DFT results

1. Cs2LiTlCl6 (Fm-3m), +0.5% biaxial strain in the (001) plane: r2SCAN meta-GGA E_strain 0.155 meV/atom, ⟨σ_∥⟩ (tension positive) 0.171 GPa
2. SSiY2 (P4/mmm, tetragonal): TM enthalpy of formation -1.5 eV atom⁻¹
3. MgTe4Zn3 (P3m1, trigonal): DFT (PBEsol) (remark: doubtful) κ_L along the c axis at 300 K 7.682 W/(m K)
4. BiAlO3 (R-3): B1WC theoretical direct gap E_g,dir 4.626 eV
5. MnNiIrPt (Pmmm): HSE06 hybrid DFT (remark: doubtful) lowest optical-branch frequency at the BZ center (negative for an imaginary mode) 108.9 1/cm
6. Cd5Mg2STe6 (R3m, rhombohedral), -1.2% (0001) biaxial strain: PET-MAD-S 1.6 (machine-learned potential) E_strain 1.956 meV/atom, ⟨σ_∥⟩ (tension positive) -0.815 GPa
7. Tl2SrSnTe4 (I-42m): MS1 average volume per atom 35 Å^3/atom
8. LaO8Ta2Y (C2, monoclinic): HSE06 hybrid DFT enthalpy of formation -3.4 eV atom⁻¹
9. stannite Zn2CuInS4 (I-42m): DFT-LDA enthalpy of formation -0.7 eV atom⁻¹
10. Ag2CuSn (Imm2): rSCAN DOS near E_F (about ±0.2 eV) 0.242 states/eV per atom, mean Fermi velocity ⟨v_F⟩ 9.688 10⁵ m/s
11. Ag2AuCu (P4/mmm, tetragonal): HSE06 hybrid DFT DOS near E_F (about ±0.2 eV) 0.219 states/eV per atom, mean Fermi velocity ⟨v_F⟩ 12.47 10⁵ m/s
12. AgIn2Sc (Fm-3m, cubic): HSE06 hybrid DFT theoretical energy gap 0.0 eV